| Compound | Symmetry | Case | Method | Remark | Substitutional energy [eV] |
|---|---|---|---|---|---|
| SnPb₂Se₃ | P2/m, #10 | substitutional S impurity at the Se site (SSe) (site 3 of 4), 1/12 substitution | MACE-MPA-0 (machine-learned potential) | - | 0.1 |
| Hg₆S₅Te | C2, #5 | substitutional Cl impurity at the S site (ClS) (site 3 of 3), 1/15 substitution | PET-MAD-S 1.6+D3(BJ) (machine-learned potential) | - | -0.2 |
| Al₂NP | P4̄m2, #115 | substitutional Ge impurity at the N site (GeN), 1/8 substitution | WC | doubtful: it includes the strain energy of another functional's geometry | 2.8 |
| Cd₄Mg₂S₅Se | Cm, #8 | substitutional Al impurity at the Cd site (AlCd) (site 2 of 4), 1/12 substitution | PBEsol | - | 0.3 |
| Rb2NaHgF6 | Fm-3m | In substituting for Hg, 1 in 4 | HSE06 | doubtful: it includes the strain energy of another functional's geometry | -7.3 |
| ordered Ga₀.₇₅Al₀.₂₅P₀.₅As₀.₅ | P4̄m2, #115 | substitutional Be impurity at the Al site (BeAl), 1/4 substitution | r2SCAN+D3(BJ)-ATM | - | 1.4 |
| CoTaTe₂ | P2₁/c, #14 | substitutional Se impurity at the Te site (SeTe) (5-fold site), 1/16 substitution | optB88-vdW | doubtful: it includes the strain energy of another functional's geometry | -0.5 |
| K2NiF4-type calcium orthosilicate | - | substitutional Au impurity at the Ca site (AuCa), 1/10 substitution | MACE-MPA-0 (machine-learned potential) | - | 7.4 |
| LiNbO3-type zinc metagermanate | - | substitutional Cu impurity at the Zn site (CuZn), 1/8 substitution | LDA | doubtful: it includes the strain energy of another functional's geometry | 2.4 |
| CdCaK₂Sb₂ | P4̄m2, #115 | substitutional Zn impurity at the Cd site (ZnCd), 1/4 substitution | r2SCAN+D4 | - | 0.4 |
| MoTaS₂Se₂ | - | substitutional P impurity at the S site (PS) (next to 2 Mo and 1 Ta) in a sheet, 1/12 substitution | PET-OMAD-S (machine-learned potential) | - | 1.8 |
| α-strontium carbodiimide | - | substitutional Pb impurity at the Sr site (PbSr), 1/8 substitution | HSE06 | - | 4.2 |
| TiY₅N₆ | C2/m, #12 | substitutional S impurity at the N site (SN) (site 1 of 2), 1/18 substitution | OFR2 | doubtful: it includes the strain energy of another functional's geometry | 0.8 |
| Al₂Fe₃Si₃ | P1̄, #2 | substitutional Hf impurity at the Fe site (HfFe) (12-fold site), 1/12 substitution | AM05 | doubtful: it includes the strain energy of another functional's geometry | 3.8 |
| ordered CdS₀.₂₅Te₀.₇₅ | Pmm2, #25 | substitutional Sb impurity at the Te site (SbTe) (site 2 of 2), 1/12 substitution | HSE06 | doubtful: it includes the strain energy of another functional's geometry | 2.1 |
| Tl3BO3 | No. 176 | zinc atom occupying a boron lattice site, 1/4 substitution | PBEsol | - | 4.2 |
| Ga₇N₃P₄ | Cm, #8 | substitutional Si impurity at the Ga site (SiGa) (site 4 of 7), 1/21 substitution | r2SCAN+rVV10 | doubtful: it includes the strain energy of another functional's geometry | -0.1 |
| Sr2Ca3LaTe6 | C2/m | Ba substituting for Sr, 1 in 6 | PBEsol | - | 0.0 |
| Co₄Ti₃Mg | R3̄m, #166 | substitutional Ru impurity at the Co site (RuCo) (next to 6 Co, 1 Mg and 7 Ti), 1/16 substitution | PBEsol | - | -0.5 |
| ordered Zr₀.₅Ti₀.₅Te₂ | P2/m, #10 | substitutional Ge impurity at the Te site (GeTe) (next to 1 Ti and 2 Zr), 1/16 substitution | rVV10 | - | 1.9 |
| CrB-type niobium monoboride | - | substitutional Ga impurity at the B site (GaB), 1/14 substitution | PET-OMat-S (machine-learned potential) | - | 2.5 |
| alpha-elemental tin | Fd3̄m, #227 | substitutional C impurity (CSn), 1/32 substitution | vdW-DF3-opt1 | doubtful: it includes the strain energy of another functional's geometry | 2.9 |
| ZrAuZn2 | F-43m | Al substituting for Zn (next to 4 Au and 4 Zn), 1 in 16 | PBEsol | - | -0.1 |
| Zr₃Te₂ | I4/mmm, #139 | substitutional I impurity at the Te site (ITe), 1/10 substitution | LDA | doubtful: it includes the strain energy of another functional's geometry | 0.1 |
| Ga₂CuPtY | P4/nmm, #129 | substitutional Sc impurity at the Y site (ScY), 1/6 substitution | HSE06 | - | 0.8 |
| ordered In₀.₆₂₅Ga₀.₃₇₅Te₀.₂₅Se₀.₇₅ | P1, #1 | substitutional Sn impurity at the In site (SnIn) (site 1 of 5), 1/10 substitution | PET-OMAD-S+D3(BJ) (machine-learned potential) | - | 0.6 |
| ordered In₀.₂₅Ga₀.₇₅P₀.₈₇₅As₀.₁₂₅ | R3m, #160 | substitutional Cd impurity at the Ga site (CdGa) (site 6 of 6), 1/18 substitution | r2SCAN | - | 1.5 |
| Zn₃BaP₃ | Pm3̄n, #223 | substitutional Cd impurity at the Zn site (CdZn), 1/12 substitution | HSE06 | - | 0.6 |
| Rh₂LaSrN₂ | P4̄m2, #115 | substitutional C impurity at the N site (CN), 1/8 substitution | mBEEF | doubtful: it includes the strain energy of another functional's geometry | 1.3 |
| Sn₃PtBa | I4mm, #107 | substitutional Sb impurity at the Sn site (SbSn) (8-fold site), 1/15 substitution | vdW-DF3-opt2 | doubtful: it includes the strain energy of another functional's geometry | 0.1 |
| Mg₂Ca₆Sr | P4/mmm, #123 | substitutional Y impurity at the Ca site (YCa) (site 2 of 3), 1/24 substitution | MACE-MPA-0 (machine-learned potential) | - | 0.5 |
| Ba2AgZn3In4 | C222 | Cd substituting for In (site 2 of 3), 1 in 12 | HSE06 | - | 0.3 |